Simulation summary

formula; space group; case; functional; result
GeSiTi2Zr2; P4mm; neutral argon interstitial (Ar_{i}), 24-atom cell; r²SCAN; largest shift of a host atom 0.252 Å
Sc2MoGa5; I4mm; -; PET-OMAD-S (machine-learned potential); lowest optical phonon at the zone centre (negative if imaginary) 65.77 cm⁻¹
Ag2BaTe2 (010); Pnma; 6.9 Å film; HISS; electron affinity 2.90 eV
ZrInSb2; Amm2; -; MACE-MPA-0 (machine-learned potential); volume 25.1 Å³ per atom